DFT results

compound	symmetry	system	theory	spin-up minus spin-down electron count in the atom's Voronoi cell [electrons]
diamond cubic silicon	Fd-3m	Sn-Fe pair (Sn$_{Si}$–Fe$_{i}$), charge +1, spin 3/2, about C2v symmetry, nucleus: Si with 4 Si at 2.33 to 2.36 Å, 4.8 Å from the atom with the most spin, mean of 2 alike	DD-PBE0 on HSE06 geometries	0.017